First-principles data

Formula & Symmetry & Case & Theory & Remark & Result \\
\hline
SiSSe & Ima2 & - & DSH+SOC & - & theoretical smallest direct gap 4.363 eV \\
trigonal HfN2O8Sr & P-3, trigonal & - & MGGAC & doubtful & hole mass (harmonic mean over directions) 1.777 m_e \\
monoclinic C2H8BrN & C2/m, monoclinic & on the lattice of C2H8IN & ωB97X & - & theoretical band gap 10.30 eV \\
tetragonal AsNpTe & P4/nmm, tetragonal & +1% uniaxial strain along [001] & r²SCAN & - & net moment 1.19 μB/atom \\
BaZnAlGa2 & Imm2 & - & r2SCAN+SOC & - & volume 22.1 Å³/atom \\
tetragonal GeO8Zr3 & I-42m, tetragonal & at 1.5 GPa & HSE06 & - & theoretical band gap 5.78 eV \\
tetragonal CdCoGa2Sr & P4/mmm, tetragonal & - & GGA-PBEsol & - & volume 20.8 Å³/atom \\
hexagonal CsF2I & P63/mmc, hexagonal & - & GGA-PBEsol & - & mean electron mass 0.87 m_e \\